Calculations on a surface Ru atom (bonded to 6 Al and 4 Ru, and to O of the adsorbate; level with the adsorbate-free surface's top heavy atom; one of 2 alike) beside reacted RuO4 (split into O2Ru (on Al and Ru) and 2 × O (on Al and Ru)) on clean (110)-oriented RuAl surface (coverage 1.00 per nm²) with r2SCAN ΔSCF on r2SCAN+rVV10 geometries (remark: its lab check passed, but had no case like this; its calibration, in a metal, may not carry over; other products may be lower) yield a Ru 3d5/2 core-electron binding energy (CEBE) from EF on a scale anchored to one measured line of 279.00 eV.
Calculations on Cu on Si's site at the C core of the basal 90° Shockley partial in SiC (P63mc) (4H polytype, Burgers vector 1/3⟨1-100⟩, line along ⟨11-20⟩, glide plane (0001), core structure: glide set, with the double-period reconstruction, one defect per 12.3 Å of line) with r2SCAN yield a nearest-neighbor distance of Cu at the dislocation core, charge state -1 of 1.92 angstrom, a q_Löwdin(Cu) at the dislocation core, defect charge q = -1 of 1.06 e, a lowest-energy site to core center distance (q = -1) of 0.7 angstrom and an excess Voronoi volume of its most stable site in the clean dislocation core, for charge state -1 of 5.9 %.
Calculations on O diffusion into the Al/Ir-terminated IrAl(110) surface (the most weakly bound atom of an adsorbed layer of 9.8 O atoms/nm² (5 per cell), with the others left on the surface, from its most stable site on the surface to that up to 2.15 Å deep) with rev-vdW-DF2 (remark: not checked against measurements; the saddle leads to a state with another adatom moved) yield an energy barrier for the entire pathway, neglecting zero-point vibrational energy of 1.96 eV, a ΔZPE‡ of 0 eV and a prefactor of the rate constant at 300 °C of 4e+12 s⁻¹.
With r2SCAN, we obtain for Si3N4 (P63/m) (β-Si3N4-type structure, in shear on (0001) along [-12-10], other stresses relaxed) a τ_true(γ = 21%) of 22.2 GPa, a τ_true(γ = 24.5%) of 26.0 GPa, a τ_true(γ = 28%) of 30.1 GPa and a τ_true(γ = 28.9%) of 30.7 GPa.
Calculations on gaseous RuHCl3 with ωB97X-D3(BJ) (remark: a ground state's spin is unsure) yield a dipole moment μ of 0.09 D.
Calculations on gaseous GaMe2F⁺ (doublet, cation of: fluorodimethylgallium) with ωB97X-D3(BJ) yield a Ga partial atomic charge (Hirshfeld) of 0.80 e, a least positive Hirshfeld group charge among the methyl ligands of 0.12 e, a most positive net charge on a single CH3 ligand from Hirshfeld population analysis of 0.31 e, a F partial atomic charge (Hirshfeld) of -0.23 e, a Hirshfeld Nα − Nβ for the Ga atom of 0.14 and a Hirshfeld spin population per methyl ligand (minimum value) of 0.14.
As measured, CoSi (P213) has a work function of 4.87 eV (polycrystal). With optB88-vdW//rev-vdW-DF2, we obtain for a (310)-oriented surface of cobalt monosilicide (P2_13) (outer planes as cut: Si/Co/Co/Si at depths of 0.0/0.1/0.2/0.3 Å) (remark: not checked against measurements) an E_vac − EF of 4.95 eV.
With LDA, we obtain for anatase TiO2 co-doped with 1 Ga substituting for Ti and 1 interstitial H per 16 formula units (lowest arrangement found, stress-free, space group P1, the ideal anatase cell's axes a ≤ b) (remark: not checked against measurements) a unit cell parameter a of 3.739 angstrom, a cell parameter along the b axis of 3.745 angstrom, a c of 9.493 angstrom, a V/Z of 33.23 Å³ and a largest deviation of α, β or γ from 90° of 0.1 °.
Calculations on the dissociation of adsorbed Ta(CH3)2(NH3)Cl2 to adsorbed Ta(CH3)2Cl2 and NH3 on N-terminated ε-TaN(10-11) with rev-vdW-DF2 (remark: this method puts whole depositions too far uphill) yield a ΔE_rxn (species adsorbed separately) of -0.84 eV.
With CCSD(T)//ωB97X-D3(BJ), we obtain for the gas-phase dissociative electron attachment e⁻ + CF2BrI → CF2I + Br⁻ (remark: not checked against measurements) a 0 K thermochemical threshold energy of -0.59 eV.
Calculations on an O atom (bonded to 1 In and 3 Zn; 2.82 Å from the defect) at an O vacancy holding two H (charge 0; as two H on metals; the missing O was bonded to 1 In, 1 Ga and 1 Zn; nearest metals Zn at 1.5 Å, Ga at 2.0 Å, In at 2.2 Å, Ga at 2.8 Å and Zn at 3.7 Å) in a-InGaZnO (In:Ga:Zn = 2:1:1) with LAK on r2SCAN geometries (remark: such values missed their lab check; a learned potential made the glass) yield a nuclear quadrupole coupling constant C_Q of ¹⁷O of -2.17 MHz.
With rev-vdW-DF2, we obtain for Na adatom on a free-standing 1H-NbS2 monolayer with a V_S2 column vacancy (top and bottom S of the same column missing) (at the transition state for passing through) a sheet deformation energy of 2.25 eV.
Calculations on the product-side complex on the gas-phase ligand-exchange pathway from RhCl(CO)2 + AlH3 to RhH(CO)2 + AlH2Cl (singlet) with PBE0-D3(BJ)//ωB97X-D3(BJ) (remark: not checked against measurements) yield an enthalpy at 298 K with respect to the infinitely separated reactants of -283.6 kJ mol⁻¹.
Calculations on an In atom (bonded to 5 O at 2.05 to 2.27 Å) in a-InGaZnO (In:Ga:Zn = 2:2:1) (defect-free, quenched sample 6) with LAK on r2SCAN geometries (remark: such values missed their lab check, which had only other elements; a learned potential made the glass; the sign means little, as η is near 1) yield a ¹¹⁵In quadrupolar coupling constant C_Q of -156 MHz.
With ωB97M-V/SMD//B3LYP-D4, we obtain for the aqueous cleavage of the Si-Si bond of SiF-Si across the dimer of a nine-atom cage cut from Si(100) and capped with H (a cluster model of silicon) by OH⁻ (3 further explicit waters, etchant at 1 mol/L, associative path) (remark: this method missed its lab check) a G(reactant complex) − G(separated reactants) at 25 °C of 32.3 kJ mol⁻¹, a Gibbs energy of activation for TS1 measured from the separated reactants (Si-O formation and H transfer, 25 °C) of 37.4 kJ mol⁻¹, a relative Gibbs energy of intermediate 1 (adduct, 25 °C, separated reactants = 0) of -31.3 kJ mol⁻¹, a relative Gibbs energy of TS2 (Si-Si cleavage, 25 °C, separated reactants = 0) of -22.6 kJ mol⁻¹, a ΔG(separated reactants → Int2) at 25 °C, with the bond cleaved and a new substituent on the central atom of -33.3 kJ mol⁻¹ and a Gibbs free energy of TS3 (H transfer) relative to the separated reactants at 25 °C of -20.0 kJ mol⁻¹.
With PBE0-D3(BJ)//ωB97X-D3(BJ), we obtain for the gas-phase dissociation ZrCl3(OMe) → ZrCl2(OMe) + Cl (remark: not checked against measurements) a D_0 of 4.96 eV.
With r2SCAN, we obtain for silicon substituting for indium near the interface of amorphous HfO2 on amorphous In2O3 (3.1 Å into the amorphous In2O3 from interface 1) (remark: one site in one model; a metastable level in HSE06; the glass itself may hold the carrier; includes a wider rearrangement of the stack; the same calculation in HSE06 missed its lab check) a +3/+2 trap level above the valence band edge of amorphous In2O3 of 1.08 eV.
With HSE06, we obtain for Lu/Nb co-substituted Pca2₁ HfO2 (Lu on 3.12% of cation sites, Nb on 3.12% of cation sites) (stress-free, one quasi-random Hf30LuNbO64 cell) (remark: not checked against measurements) an ε∞ (mean) of 4.45.
Calculations on the dissociative attachment process e + TeBr3 → Br + TeBr2⁻ in the gas phase with B2GP-PLYP-D3(BJ)//ωB97X-D3(BJ) (remark: not checked against measurements) yield a 0 K thermochemical threshold energy of -1.60 eV.
Calculations on the dissociation step *CH2CH(CH2)O → *CH2CHO + *CH2 on the (110) facet of Mo with harmonic transition-state theory on RPBE//rev-vdW-DF2 yield a log10 k_fwd (s⁻¹) at 200 °C of 8.8, a log10 k_fwd (s⁻¹) at 300 °C of 9.5, a log10 k_fwd (s⁻¹) at 400 °C of 10.1 and a log10 kb (s⁻¹ per site, unit coverages) at 300 °C of 3.4.
Calculations on the reaction Si(nPr)(OMe)3 → C6H15O3Si* + H* (by C-H scission; Si(nPr)(OMe)3 = trimethoxy(propyl)silane) on bare W(110) slab (1.13 nm² cell, gas at 10 Pa) with transition-state theory on r2SCAN+rVV10 (remark: this method missed its lab check on sticking probabilities; the adsorbed molecule has a nearly broken bond; with estimated vibrations) yield an Ea(from adsorbed state, 250 °C) in the Arrhenius rate law of 0.43 eV, a log10 of the attempt frequency for reaction from the adsorbed state in s⁻¹ at 250 °C of 13.6 and a base-10 logarithm of the unimolecular rate constant from the adsorbed state in s⁻¹ at 250 °C of 9.4.
With HSE06 ΔSCF on r2SCAN geometries, we obtain for an In atom (neighbours O at 2.05, 2.07, 2.17, 2.27 and 2.42 Å; nearest metal Zn at 3.10 Å; 3.54 Å from the defect) at an O vacancy (charge +2; the missing O was bonded to 1 In, 1 Ga and 2 Zn; nearest metals Zn at 1.8 Å, In at 2.3 Å, Zn at 2.5 Å, Zn at 3.0 Å and Ga at 3.1 Å) in amorphous In-Ga-Zn oxide (In:Ga:Zn = 1:1:2) (remark: not checked against measurements; a learned potential made the glass; includes a lasting rearrangement of the glass; without the cell's charged background, about 0.2 eV higher per unit of positive charge) a ΔBE(In 3d) relative to the In mean in the defect-free film of 0.25 eV.
With r2SCAN+rVV10, we obtain for H2O on a free-standing graphene monolayer (coverage 0.77 per nm², intact) a distortion energy of the surface on adsorption of 0.00 eV, a ΔE_def of the adsorbate of 0.00 eV, an interaction term of the adsorption energy, with adsorbate and surface in their deformed geometries of -0.13 eV, a nonlocal dispersion contribution to the adsorption energy of -0.06 eV, a change in zero-point energy upon adsorption of 0.02 eV and a harmonic wavenumber of the highest-frequency adsorbate mode of 3888 cm⁻¹.
Calculations on the aqueous-phase ligand substitution [Pt(H2O)4]²⁺ + C3H2O4²⁻ → [Pt(C3H2O4)(H2O)2] + 2 H2O (ligand, in any protonation state: malonate) with DLPNO-CCSD(T)/CBS//B3LYP-D4 plus ωB97M-V/SMD solvation with no outer waters (remark: the same calculation in ωB97M-V/SMD missed its lab check; the method's mean absolute error on like measurements is 9.5 log units; a structure keeps a stray imaginary mode) yield a log K for binding at 25 °C of 29.0.